Calculated properties

Crystal, Space group, Case, Method, Theoretical band gap [eV]
Ni3Ga2Al(10-10) surface, "P-3m1, no. 164", 10.5 Å film, HSE06 hybrid DFT, 0.00
MgCdHg2Se4, P4mm, -, HSE06 hybrid DFT, 0.00
Ca5ZnO6, C2/m, "(010) surface, 14.9 Å film", HSE06 hybrid DFT, 3.11
Ca3La2(11-20) surface, "R-3m, no. 166", 3.7 Å film, HSE06 hybrid DFT, 0.00
CsClF6, "R-3, no. 148", -, DFT-LDA, 3.15
Ni3Pb, "Pm-3m, no. 221", -, DFT (PBEsol), 0.00
PtBiS(001) surface, "P213, no. 198", 9.4 Å film, HSEsol+SOC, 0.00
Cd2Mg5ZnTe8, Amm2, -, HSE06 hybrid DFT, 2.48